{"compound": "ordered AgHgCl1.5Br0.5", "space_group": "Pmm2", "method": "GGA-PBE", "volume [A^3/atom]": 27.3}
{"compound": "ordered In0.25Ga0.375Al0.375N", "space_group": "Pm", "system": "-1% equibiaxial strain in (001)", "method": "r²SCAN", "volume [A^3/atom]": 11.9}
{"compound": "MoC (molybdenum monocarbide)", "space_group": "P6_3/mmc", "system": "pressure: 10 GPa", "method": "GGA-PBEsol", "volume [A^3/atom]": 10.0}
{"compound": "TiNb3Al2C2", "space_group": "P3m1", "system": "+2.4% equibiaxial strain in (0001)", "method": "PET-MAD-S 1.6 (machine-learned potential)", "volume [A^3/atom]": 14.8}
{"compound": "TlCu4Se3", "space_group": "P4/mmm", "method": "LDA", "volume [A^3/atom]": 18.1}
{"compound": "Li4Fe3WO8", "space_group": "R-3m", "method": "PBE+U", "volume [A^3/atom]": 10.0}
{"compound": "Pb2ZrSnO6", "space_group": "P4mm", "system": "-1% biaxial strain in the (110) plane", "method": "GGA-PBEsol", "volume [A^3/atom]": 13.9}
{"compound": "TaNb5Sb6", "space_group": "Cm", "method": "PET-MAD-S 1.6 (machine-learned potential)", "volume [A^3/atom]": 21.4}
{"compound": "Pb3ZrHf2O9", "space_group": "Amm2", "method": "SevenNet-l3i5 (machine-learned potential)", "volume [A^3/atom]": 14.8}
{"compound": "FeSeS", "space_group": "Pmn2_1", "system": "-2.4% equibiaxial strain in (100)", "method": "PET-OMAD-S (machine-learned potential)", "volume [A^3/atom]": 13.9}
{"compound": "Ta3Mn3Sb2", "space_group": "Pmm2", "method": "PET-OMat-S (machine-learned potential)", "volume [A^3/atom]": 16.8}
{"compound": "Mg4Se3Te", "space_group": "P3m1", "method": "SevenNet-0 (machine-learned potential)", "volume [A^3/atom]": 28.7}